r2SCAN predicts that an O atom (bonded to 3 Ga; 3.96 Å from the defect) at an O vacancy (charge 0; the missing O was bonded to 1 In and 2 Zn; nearest metals Zn at 1.9 Å, In at 1.9 Å, Zn at 2.3 Å, Ga at 2.8 Å and Ga at 3.0 Å) in InGaZnO₄ in the amorphous state (remark: such values missed their lab check; a learned potential made the glass) has a ¹⁷O quadrupole coupling C_Q (eQV_zz/h) of 5.29 MHz and a quadrupole asymmetry parameter η of 0.28.